Calculated properties

formula  system  theory  remark  polarization switching barrier [meV per formula unit]
aluminum- and titanium-doped Pca2_1 HfO₂ with the two dopants on 6.25% and 3.12% of the cation sites respectively and 1.56% of the O sites vacant for charge compensation  σ = 0, Hf₂₉Al₂TiO₆₃ SQS (one configuration), lowest path found for P reversal of 32 f.u., no constraint on the path  r2SCAN+rVV10  not checked against measurements; the saddle is unconfirmed  34.9